monoclinic ZrO2, substitutional Mn on the Zr site (Mn_Zr), total magnetic moment 4 μB for q = -1 and 5 μB for q = -2
functional: HISS
mass-weighted displacement ΔQ between charge states -1 and -2: 2.83 amu^½ Å
maximum atomic displacement between charge states -1 and -2: 0.25 Å

α-quartz SiO2, substitutional C on the O site adjacent to an O vacancy defect (C_O–Vac_O), total magnetic moment 0 μB for q = +2 and 1 μB for q = +1
functional: DFT-HSE06
remark: an unsure charge correction
mass-weighted displacement ΔQ between charge states +2 and +1: 2.52 amu^½ Å
maximum atomic displacement between charge states +2 and +1: 0.26 Å

alpha-Al2O3 [R-3c, #167], substitutional Li on the Al site (Li_Al), total magnetic moment 2 μB for q = +2 and 1 μB for q = +1
functional: HISS
mass-weighted displacement ΔQ between charge states +2 and +1: 1.64 amu^½ Å
maximum atomic displacement between charge states +2 and +1: 0.17 Å

rutile SnO2 [P4_2/mnm, #136], substitutional Rh on the Sn site (Rh_Sn), total magnetic moment 2 μB for q = +1 and 1 μB for q = 0
functional: HISS
mass-weighted displacement ΔQ between charge states +1 and 0: 1.20 amu^½ Å
maximum atomic displacement between charge states +1 and 0: 0.05 Å

4H-SiC, substitutional Ga on the Si site adjacent to substitutional vanadium on the Si site, first defect on the hexagonal (h) and second on the cubic (k) Si site, net magnetic moment 1 μB when the charge is -1 and 2 μB when it is -2
functional: DFT-r2SCAN
remark: the pair isn't bound at some charges
mass-weighted displacement ΔQ between charge states -1 and -2: 0.63 amu^½ Å
maximum atomic displacement between charge states -1 and -2: 0.07 Å

vacant O site near the amorphous HfO2/monolayer MoS2 interface, site in the amorphous HfO2 film, 5.0 Å off interface 2, CN = 3 (Hf)
functional: HSE06+D3(BJ)
remark: one site in one model; one charge is only metastable; the defect moves or rebonds away from this site; not converged with the cell's size; a lower structure may be missing; this method missed its lab check; includes rebonding
mass-weighted displacement ΔQ between charge states +2 and 0: 17.8 amu^½ Å

Si, substitutional Ge atom adjacent to the Fe interstitial (Ge_Si–Fe_i), total magnetic moment 3 μB for q = +1 and 2 μB for q = 0
functional: DFT-r2SCAN
remark: the pair isn't bound at some charges
mass-weighted displacement ΔQ between charge states +1 and 0: 1.06 amu^½ Å
maximum atomic displacement between charge states +1 and 0: 0.10 Å

GaN, substitutional Zn on the Ga site adjacent to a N vacancy defect (Zn_Ga–Vac_N), total magnetic moment 1 μB for q = +1 and 0 μB for q = 0
functional: DFT-HSE06
remark: one charge is never the lowest (negative U)
mass-weighted displacement ΔQ between charge states +1 and 0: 3.64 amu^½ Å
maximum atomic displacement between charge states +1 and 0: 0.26 Å

AlN, substitutional Mg on the Al site adjacent to the H interstitial (Mg_Al–H_i), total magnetic moment 1 μB for q = +1 and 0 μB for q = 0
functional: HISS
mass-weighted displacement ΔQ between charge states +1 and 0: 1.42 amu^½ Å
maximum atomic displacement between charge states +1 and 0: 0.19 Å

zinc-blende GaAs [F-43m], Be on Ga's site next to a vacancy of Ga, net spin 0 μB at charge 0 and 1 μB at charge -1, in a metastable form at charge -1
functional: DFT-r2SCAN
remark: the same atoms are lower as another defect; the spin is unsure; may be a broken-symmetry spin state
mass-weighted displacement ΔQ between charge states 0 and -1: 3.53 amu^½ Å
maximum atomic displacement between charge states 0 and -1: 0.23 Å

monoclinic InGaZnO4 [P2/m, #10], substitutional Sn on the Ga site adjacent to a Ga vacancy defect (Sn_Ga–Vac_Ga), cation-ordered structure, total magnetic moment 2 μB for q = 0 and 1 μB for q = -1
functional: DFT-HSE06
remark: one charge is never the lowest (negative U); the spin is unsure
mass-weighted displacement ΔQ between charge states 0 and -1: 3.22 amu^½ Å
maximum atomic displacement between charge states 0 and -1: 0.23 Å

O vacancy near the o-HfO2(100)/a-SiO2 interface, distance into orthorhombic HfO2 from interface 2: 1.8 Å, site with 3 Hf bonds
functional: DFT-HSE06
remark: one site in one model; not converged with the cell's size; this method missed its lab check; includes rebonding
mass-weighted displacement ΔQ between charge states 0 and -2: 9.6 amu^½ Å

rutile TiO2 [P42/mnm], Os on Ti's site, net spin 3 μB at charge +1 and 2 μB at charge 0
functional: DFT-r2SCAN
remark: depends on the cell's size
mass-weighted displacement ΔQ between charge states +1 and 0: 1.98 amu^½ Å
maximum atomic displacement between charge states +1 and 0: 0.14 Å

monoclinic HfO2 [P2_1/c, #14], substitutional Si on the Hf site adjacent to substitutional Si on the Hf site (Si_Hf–Si_Hf), total magnetic moment 1 μB for q = -1 and 0 μB for q = -2
functional: DFT-r2SCAN
remark: one charge is never the lowest (negative U)
mass-weighted displacement ΔQ between charge states -1 and -2: 2.21 amu^½ Å
maximum atomic displacement between charge states -1 and -2: 0.20 Å

extra O atom at an interstitial site near the amorphous HfO2/amorphous In3GaZn2O8 interface, 0.3 Å into the amorphous In3GaZn2O8 layer from interface #2, charge-0 geometry bonded to 1 Hf + 1 In + 1 O, charge--2 geometry bonded to 2 Hf + 1 In
functional: DFT-HSE06
remark: one site in one model; one charge is only metastable; the glass itself may hold the carrier; not converged with the cell's size; its depth differs with its charge; this method missed its lab check; includes rebonding
mass-weighted displacement ΔQ between charge states 0 and -1: 26.0 amu^½ Å

CdTe, substitutional Cr on the Cd site (Cr_Cd), total magnetic moment 3 μB for q = +1 and 4 μB for q = 0
functional: DFT-HSE06
mass-weighted displacement ΔQ between charge states +1 and 0: 4.48 amu^½ Å
maximum atomic displacement between charge states +1 and 0: 0.17 Å

2H-MoS2 [P6_3/mmc, #194], substitutional N on the S site (N_S), total magnetic moment 1 μB for q = 0 and 0 μB for q = -1
functional: DD-r2SCAN
mass-weighted displacement ΔQ between charge states 0 and -1: 0.45 amu^½ Å
maximum atomic displacement between charge states 0 and -1: 0.03 Å

c-In2O3, substitutional Re on the In site (Re_In), on In bonded to 6 O at 2.19 Å on average, magnetization 0 μB per cell at charge +4 and 1 μB per cell at charge +3
functional: DD-r2SCAN
mass-weighted displacement ΔQ between charge states +4 and +3: 1.74 amu^½ Å
maximum atomic displacement between charge states +4 and +3: 0.10 Å